When VW2 (space group I4/mmm) is calculated with PBEsol, the density of states within about 0.4 eV of the Fermi level is 0.508 states/eV per atom.